Computed values

| compound | symmetry | case | measured | functional | remark | result |
|---|---|---|---|---|---|---|
| monoclinic hafnium dioxide | - | Sc dopant on a Hf site (Sc_Hf), 1 in 8 | - | DFT (r2SCAN) | - | net spin moment of the cell 1 μB; largest spin moment on one atom 0.172 μB |
| body-centered cubic elemental sodium | - | - | a = 4.23 Å (bcc, near the 23 K martensitic transition), density 0.9712 g/cm³ (bcc, 293 K) | DFT-PBE | - | lattice constant a 4.178 Å; density 1.047 g/cm³; mean distance to the nearest neighbour 3.618 Å; mean distance from Na to its 8 nearest neighbours 3.618 Å |
| Ag6 In1 Li1 S4 | I222 | - | - | DFT-PBEsol | - | mean distance from In to its 4 nearest neighbours 2.966 Å |
| Hf3ZnN | Cmcm | neutral Zn interstitial, 30-atom cell | - | DFT (r2SCAN) | - | largest shift of a host atom 0.564 Å |
| ordered Ga0.8Al0.2P0.8As0.2 | Imm2 | (100) surface, 7.8 Å film | - | DFT-PBEsol | - | ionization potential 5.3 eV |
| ordered Na0.5Li0.5Cl0.5Br0.5 | R3m | neutral Br vacancy (V_Br), 28-atom cell | - | SCAN | - | net spin moment of the cell 1 μB; largest spin moment on one atom 0.019 μB |
| Se2 Ta1 Te2 W1 | P3m1 | - | - | r2SCAN+D3(BJ) | - | lattice constant a 3.491 Å; lattice constant c 13.54 Å |
| Cl6 Ge1 Zn1 | C2 | two-dimensional structure, 1 layer | - | PBEsol+D3 | - | ionization potential 7.4 eV |
| Ta6GaPb | Pm-3 | neutral Ga vacancy, 32-atom cell | - | DFT-PBE | - | density of states within about 0.4 eV of the Fermi level 1.015 states/eV per atom |
| As1 Mg1 Na1 | P4/nmm | - | - | HSE06@PBE | - | theoretical smallest direct gap 1.740 eV |
| As1 In4 N1 P2 | R3m | (11-20) surface, 6.1 Å film | - | DFT-PBEsol | - | surface energy 0.6 J/m² |
| ordered Hf0.5Zr0.5Se1.5Te0.5 | P3m1 | S dopant on a Te site (S_Te), 1 in 4 | - | DFT (r2SCAN) | doubtful: it includes the strain energy of another functional's geometry | substitution energy -1.3 eV |
| Ge1 Hf1 Si1 | F222 | - | - | DFT-PBEsol | - | volume 16 Å³ per atom |
| ordered Mg0.25Zn0.75S0.75Se0.25 | R3m | neutral antisite Mg on the Zn sublattice (Mg_Zn) (next to 3 S and 1 Se), 32-atom cell | - | DFT-PBEsol | - | theoretical widest gap near the Fermi level 1.697 eV; theoretical gap between filled and empty levels 1.697 eV |
| Ge2 Si2 Ta1 W1 | - | (100)-oriented film, about 8 Å thick (on the ordered crystal's own axes), with C for the outermost Ge | - | DFT-PBE | doubtful | density of states within about 0.2 eV of the Fermi level 0.526 states/eV per atom |
| LaZn3O4 | P-43m | - | - | MACE-MPA-0 (machine-learned potential) | - | shear modulus (Hill average) 17.73 GPa; Young's modulus (Hill average) 50.22 GPa; highest zone-centre vibration of the computed cell 453.4 cm⁻¹; energy of mixing from ZnO and LaO in the F-43m structure 20.29 meV/atom; Poisson's ratio (Hill average) 0.416; longitudinal speed of sound in a polycrystal 4.707 km/s |